Calculated properties

H_i near the Al<sub>2</sub>O<sub>3</sub>/InP(001) interface with In termination, 1.5 Å into the InP from interface 2, the lower cation-terminated (001) face of InP against Al2O3, bonded to 1 P at charge +1, bonded to 2 In at charge -1 by HISS (remark: one site in one model; one charge is only metastable; the same calculation in HSE06 missed its lab check) → trap energy E<sub>T</sub> − E<sub>V</sub> for the +1/0 transition, with respect to the InP valence band 2.06 eV, trap energy E<sub>T</sub> − E<sub>V</sub> for the +1/-1 transition, with respect to the InP valence band 1.91 eV, trap energy E<sub>T</sub> − E<sub>V</sub> for the 0/-1 transition, with respect to the InP valence band 1.76 eV
In vacancy near the pseudomorphic In<sub>0.5</sub>Ga<sub>0.5</sub>As/InP(001) interface, distance from interface 1 into InP = 6.7 Å, 4 bonds to P by HSE06 (remark: one site in one model; one charge is only metastable; the defect moves or rebonds away from this site; this method missed its lab check) → trap energy E<sub>T</sub> − E<sub>V</sub> for the +2/+1 transition, with respect to the InP valence band -0.03 eV, distance below the InP CBM of the Fermi level at which charge states +2 and +1 have equal formation energy 1.35 eV, trap energy E<sub>T</sub> − E<sub>V</sub> for the +1/0 transition, with respect to the In<sub>0.5</sub>Ga<sub>0.5</sub>As valence band 0.84 eV, distance below the In<sub>0.5</sub>Ga<sub>0.5</sub>As CBM of the Fermi level at which charge states +1 and 0 have equal formation energy -0.32 eV, trap energy E<sub>T</sub> − E<sub>V</sub> for the +1/0 transition, with respect to the InP valence band 1.30 eV, distance below the InP CBM of the Fermi level at which charge states +1 and 0 have equal formation energy 0.02 eV
a P vacancy near the interface of HfO2 on In-terminated InP(001), 4.9 Å into the InP from interface 2, the lower cation-terminated (001) face of InP against HfO2, at a site bonded to 4 In by r²SCAN (remark: one site in one model; one charge is only metastable; the same calculation in HSE06 missed its lab check) → trap energy E<sub>T</sub> − E<sub>V</sub> for the -1/-2 transition, with respect to the InP valence band 1.35 eV